ZrHf2Nb2N5 (Imm2) by PET-OMat-S (machine-learned potential) -> lowest zone-center optical phonon frequency (negative if imaginary) -157.5 cm⁻¹
PdSeS (#29), +3% biaxial strain in the (010) plane by rev-vdW-DF2 -> a 5.855 angstrom, b 6.726 angstrom, lattice parameter c 5.946 angstrom, mass per unit volume 6.168 g/cm³, mean distance to the closest neighbouring atom 2.316 angstrom, min. S–1NN distance 2.267 angstrom